Calculated properties

Mg<sub>2</sub>NaRbP<sub>2</sub> (space group P4mm, #99) / HSE06 / theoretical bandgap energy: 2.01 eV
Zr<sub>2</sub>HfC<sub>3</sub> (space group P3m1, #156), biaxially strained by -1.6% in the (0001) plane / HSE06 / theoretical bandgap energy: 0.86 eV
InSrBa<sub>2</sub>C (space group P4/mmm, #123) / HSE06 / theoretical bandgap energy: 0.00 eV
Mg4STe3 (space group Cm), -2% biaxial strain in the (001) plane / HSE06 / theoretical bandgap energy: 2.78 eV